Calculated properties

When a neutral Si vacancy defect in tetragonal MoSi (space group P4/nmm, #129) (supercell of 32 atoms) is calculated with DFT (PBEsol), the density of states within about 0.4 eV of the Fermi energy is 0.398 states/eV per atom.
When a neutral native La interstitial in tetragonal La2Pd4Zn3In (space group P-4m2, #115) (supercell of 30 atoms) is calculated with OFR2, the density of states within about 0.4 eV of the Fermi energy is 0.578 states/eV per atom.
When a neutral C interstitial defect in tetragonal ZrPd2 (space group I4/mmm, #139) (supercell of 27 atoms) is calculated with DFT (PBEsol), the density of states within about 0.4 eV of the Fermi energy is 0.502 states/eV per atom.
We ran optB88-vdW on Cd substituting for Mg in Ba2MgAu3Zn4 (space group P-4m2) (1 in 4) and found that its density of states within about 0.4 eV of the Fermi energy is 0.491 states/eV per atom.
We ran hybrid DFT (HSE06) on tetragonal Y2Pd5Ge2 (space group P4/mmm, #123) and found that its density of states within about 0.4 eV of the Fermi energy is 0.280 states/eV per atom.
We ran vdW-DF-cx on monoclinic In5CP3N (space group Cm, #8) and found that its density of states within about 0.4 eV of the Fermi energy is 0.461 states/eV per atom.
We ran DFT (r2SCAN) on a neutral Si vacancy defect (next to 4 Mo, 1 Nb and 5 Si) in tetragonal NbWMo2Si8 (space group P4/mmm, #123) (supercell of 48 atoms) and found that its density of states within about 0.4 eV of the Fermi energy is 0.268 states/eV per atom.
When orthorhombic EuAu2Ge2 (space group Fmmm, #69) is calculated with DFT (PBEsol), the density of states within about 0.4 eV of the Fermi energy is 1.539 states/eV per atom, the spin polarisation near the Fermi level is 80.17 % and the maximum local spin moment is 6.509 Bohr magnetons.